Calculated properties

PET-MAD-S 1.6 (machine-learned potential) predicts that the (100) surface of MnP-type iridium monosilicide (slab thickness = 11.1 Å) has a surface energy of 2.63 J/m².

LDA (VWN) predicts that the (110) surface of Ni3Ga4 (C2/m) (slab thickness = 10.9 Å) (remark: doubtful: it includes the strain energy of another functional's geometry) has a surface energy of 1.43 J/m².

GGA-PBEsol predicts that the (100) surface of MgZn4SeTe4 (Imm2) (8.7 Å film) (remark: doubtful: it includes the strain energy of another functional's geometry) has a surface energy of 0.38 J/m².

GGA-PBE predicts that the (11-20) surface of lutetium fluoride (P-3m1) (slab thickness = 5.8 Å) has a surface energy of 0.44 J/m².

GGA-PBEsol gives the (11-20) surface of CuFe (R-3m) (slab thickness = 6.2 Å) a surface energy of 2.29 J/m².

PBE+D4 gives the (10-11) surface of Au4Ag (R-3m) (slab thickness = 7.6 Å) (remark: doubtful: it includes the strain energy of another functional's geometry) a surface energy of 1.47 J/m².

WC predicts that the (001) surface of Ti3CN2 (Immm) (slab thickness = 9.1 Å) (remark: doubtful: it includes the strain energy of another functional's geometry) has a surface energy of 3.07 J/m².

LDA+U gives the (100) surface of TiGeO4 (Pmn2_1) (slab thickness = 8.7 Å) (remark: doubtful: it includes the strain energy of another functional's geometry) a surface energy of 2.11 J/m².

r2SCAN meta-GGA gives the (100) surface of NiIrSi2 (Pmn2_1) (slab thickness = 3.4 Å) a surface energy of 1.95 J/m².

GGA-PBEsol gives the (11-20) surface of Y2CoAgBi2 (R3m) (4.6 Å film) a surface energy of 1.01 J/m².

MACE-MPA-0 (machine-learned potential) gives the (100) surface of TiNbGe2Si2 (C2) (slab thickness = 6.4 Å) a surface energy of 1.70 J/m².

GGA-PBEsol gives the (100) surface of BiCuSeO (P4/nmm) (3.9 Å film) a surface energy of 0.48 J/m².

GGA-PBEsol predicts that the (11-20) surface of bismuth phosphide (R3m) (slab thickness = 10.2 Å) has a surface energy of 0.57 J/m².

r2SCAN meta-GGA predicts that the (11-20) surface of Sn2SeTe (R-3m) (4.3 Å film) has a surface energy of 0.15 J/m².

MACE-MPA-0 (machine-learned potential) predicts that the (11-20) surface of SnCd2Se2Te (P-3m1) (slab thickness = 8.3 Å) has a surface energy of 0.16 J/m².

r2SCAN meta-GGA gives the (11-20) surface of InGaN2 (R-3m) (slab thickness = 7.8 Å) a surface energy of 1.79 J/m².

r2SCAN meta-GGA predicts that the (11-20) surface of aluminum monoxycarbide (R3m) (slab thickness = 9.7 Å) (remark: doubtful: it includes the strain energy of another functional's geometry) has a surface energy of 1.46 J/m².

GGA-PBEsol predicts that the (100) surface of RuNi (C2/m) (slab thickness = 16.7 Å) (remark: doubtful: it includes the strain energy of another functional's geometry) has a surface energy of 2.65 J/m².

PET-MAD-S 1.6 (machine-learned potential) predicts that the (110) surface of NbWC2 (P4/mmm) (slab thickness = 4.4 Å) has a surface energy of 1.24 J/m².

MACE-MPA-0 (machine-learned potential) gives the (100) surface of YAgTe2 (P-421m) (10.4 Å film) a surface energy of 0.39 J/m².

PET-MAD-S 1.6 (machine-learned potential) gives the (11-20) surface of ScP (P63/mmc) (3.7 Å film) a surface energy of 1.13 J/m².

GGA-PBEsol gives the (100) surface of K5Ba2Sb3 (I4/mmm) (slab thickness = 11.6 Å) a surface energy of 0.32 J/m².

DFT-LDA predicts that the (100) surface of Fe2Co5 (C2/m) (slab thickness = 3.9 Å) (remark: doubtful: it includes the strain energy of another functional's geometry) has a surface energy of 3.70 J/m².

Vashishta (force field) predicts that the (0001) surface of low quartz (silica) (slab thickness = 7.3 Å) has a surface energy of 0.35 J/m². Experiment gives SiO2 (quartz, P3121) a mean surface energy of 0.78 J/m² (powder).